| Formula | Symmetry | Case | Functional | Remark | Result |
|---|---|---|---|---|---|
| Mg₃WN₃ | Cmcm | (0 0 1) surface, 6.6 Å thick layer | vdW-DF-cx | - | work function 3.09 eV |
| Al₅AsSb₄ | I4̄ | P substituting for Sb (PSb), 1 in every 16 substituted | r²SCAN | - | length of lattice vector a 9.543 Å; lattice constant c 6.040 Å; average distance from the dopant site to its 4 nearest neighbors 2.435 Å; ΔV_atom/V_atom -1.792 % |
| Cu₃AgAl₄O₈ | R3̄m | - | DFT-LDA | doubtful: it includes the strain energy of another functional's geometry | ΔHf -2.30 eV/atom |
| Sc₃CoAl₅ | Amm2 | neutral Sc antisite on the Al site (ScAl) (6-fold site), 36-site supercell | HSE | - | N(E) within ~0.4 eV of EF 0.364 states/eV per atom |